r²SCAN predicts that Ti substituting for Ir at the Σ3 (112)[1-10] symmetric tilt grain boundary in CsCl-type IrAl (one solute atom per 0.88 nm²) (remark: not checked against measurements) has a segregation energy at the most stable site, relative to a substitutional site in bulk IrAl (negative = favorable segregation) of -0.50 eV.